Simulation summary

1. ordered MgTe0.8S0.2 (I-4m2): r2SCAN+rVV10 G 14.0 GPa, Young modulus 37.7 GPa, ν 0.35, crystallographic density Dx 3.57 g/cm3, B 41.6 GPa, universal anisotropy index A^U 1.1
2. Ba3Fe2O5Br2 (I213): r2SCAN+U shifted to the HSE06 gap long-wavelength limit of the optical refractive index n∞ 1.87, high-frequency dielectric constant 3.50, refractive index n (λ = 589 nm) 1.91, Abbe number Vd 29, threshold energy for direct absorption of 1 per micrometer 4.50 eV, calculated absorption threshold measured from the band-gap energy 0.02 eV
3. ScPS4 (P21/c): hybrid DFT (HSE06) calculated direct gap Eg^dir 2.77 eV, calculated electronic band gap Eg with SOC included 2.77 eV
4. CaCu3Co4O12 (Im-3): r2SCAN+U Vzz(O) -12.5 ×10²¹ V/m², EFG asymmetry parameter η at the O site 0.06, magnitude of the O quadrupole coupling constant 7.77 MHz, highest ν_NQR(O) 2.33 MHz
5. Sc4MoAl3 (I4/mmm): DFT (r2SCAN) absorption cross section per unit volume of a small sphere in water from 400 to 700 nm 10 μm²/μm³, absorption cross section per unit volume of a small sphere in water from 700 to 1350 nm 5.6 μm²/μm³
6. BiCdVO5 (Pna21): DFT (r2SCAN) energy above the ground-state hull 0.0 meV per atom, cohesive energy 4.72 eV/atom, crystallographic density Dx 6.54 g/cm3, ΔHf (incl. SOC) -1.881 eV/atom
7. CoNi2Rh9 (P4/mmm): DFT (r2SCAN) ωp 6.48 eV, vF,rms 4.87 ×10⁵ m/s, ρλ 6.27 ×10⁻¹⁶ Ω m², minimum plasma energy ħω_p 6.33 eV, Drude plasma energy (maximum over directions) 6.56 eV, ρλ along the most favorable axis 6.10 ×10⁻¹⁶ Ω m²
8. CaIr2Al5 (Immm): DFT (r2SCAN) Vzz(Ca) 3.89 ×10²¹ V/m², EFG asymmetry parameter η at the Ca site 0.30, magnitude of the Ca quadrupole coupling constant 3.84 MHz, highest ν_NQR(Ca) 0.816 MHz
9. Sr3Mg3Sn8 (Immm): DFT (r2SCAN) volume 29.2 Å³/atom
10. Tl6CdF8 (R-3): DFT (r2SCAN) n(Tl 6s) per atom summed over filled states 1.7, DOS-weighted average of E − E_VBM over occupied Tl 6s states -2.65 eV, n(Tl 6p) per atom summed over filled states 0.6, DOS-weighted average of E − E_VBM over occupied Tl 6p states -2.70 eV, n(Cd 4d) per atom summed over filled states 9.9, DOS-weighted average of E − E_VBM over occupied Cd 4d states -6.12 eV
11. Pt5ZnGe (P4/mmm): DFT (r2SCAN) wavelength of the reflectance dip 620 nm, reflectivity at the bottom of the spectral dip 58 %
12. CuIn2PS2 (I-4m2): GW (G0W0@HSE06) quasiparticle weight at the valence band maximum 0.74, renormalisation factor Z at the conduction-band minimum 0.80